mBJ predicts that K2HgSiTe4 [I-42m] has an electron band mass of 0.40 mₑ.

r2SCAN+D3(BJ) gives CaAsS3 [R-3] (lattice fixed to that of CaPS3) an electron band mass of 0.74 mₑ.

PBEsol gives Cd3STe2 [Imm2] an electron band mass of 0.06 mₑ.

rev-vdW-DF2 gives As4SeO7 [P-1] (remark: doubtful) an electron band mass of 1.34 mₑ.

MS0 gives intermetallic LiYNiSn [F-43m] an electron band mass of 0.73 mₑ.

PBEsol+D3(BJ) gives C8H6S2 [P2_1/c] (uniaxial [001] strain of +0.75%) an electron band mass of 2.93 mₑ.

MS1 predicts that Al2GeSe [I-42d] (-0.8% biaxial strain in the (001) plane) has an electron band mass of 0.35 mₑ.

PBEsol gives intermetallic TiRuAl2 [F-43m] (+2.25% (111) biaxial strain) (remark: doubtful: the gap is so narrow that the bands may be inverted) an electron band mass of 0.36 mₑ.

PBEsol predicts that BaAg2TiSSe3 [Cm] has an electron band mass of 0.58 mₑ.

LDA gives MgNi2Cl6 [C2/m] an electron band mass of 1.77 mₑ.

GLLB-SC gives CdGeCl6 [R-3] an electron band mass of 0.56 mₑ.

HSE06 predicts that MgZn2Se2Te [P3m1] has an electron band mass of 0.15 mₑ.

PBEsol gives BaCaSn2O6 (barium calcium tin oxide) [P4/mmm] an electron band mass of 0.19 mₑ.

rev-vdW-DF2 gives InAl3P3Sb [Pmm2] an electron band mass of 0.20 mₑ.

HSE06 gives Si3TeO8 [C2] an electron band mass of 1.41 mₑ.

r2SCAN predicts that MgHgZnTe3 (magnesium mercury zinc telluride) [Imm2] (applied [010]–[001] shear of +5.4%) has an electron band mass of 0.10 mₑ.